A neutral O vacancy (next to 1 Ga) in ScInGa2O6 in Cm (30-atom cell, from the pure elements) was studied in r²SCAN, where its formation energy equals 4.83 eV.
A neutral Ti vacancy (site 4 of 5) in Ti12InSn3 in Pmmm (32-atom cell, from the pure elements) was studied in PBEsol, where its formation energy equals 1.88 eV.
Within r2SCAN+D3(BJ), a neutral vacant gallium site (site 5 of 8) in ordered GaTe0.125Se0.625S0.25 in No. 6 (32-site supercell, all Δμ = 0 relative to the elemental phases) is found to have a formation energy of 2.68 eV.
Neutral interstitial sulfur in In4MnS8Sn in No. 160 (28-site supercell, all Δμ = 0 relative to the elemental phases) was studied in r²SCAN (remark: not the ground state; doubtful), where its formation energy equals 1.31 eV.